First-principles data

CaF2 (Fm-3m), vacancy of Ca next to interstitial H, charge -1, C2v symmetry / PBEsol at r2SCAN's lattice / mean distance from H to 2 F neighbours (for the defect's H, 72-site cell, one k-point) 1.156 Å / distance H···F (to the nearest acceptor that the defect's H faces, 72-site cell, one k-point) 1.159 Å